Computed values

With r2SCAN, we obtain for an O atom (bonded to 2 In and 1 Ga; 2.74 Å from the defect) at an O vacancy (charge 0; the missing O was bonded to 2 In and 1 Ga; nearest metals Ga at 1.6 Å, In at 1.7 Å, In at 2.5 Å, In at 3.5 Å and In at 3.5 Å) in amorphous InGaZnO4 (cooled at 270 K/ps) (remark: such values missed their lab check; a learned potential made the glass) a quadrupole coupling C_Q of ¹⁷O of 3.51 MHz and a field-gradient asymmetry η of 0.71.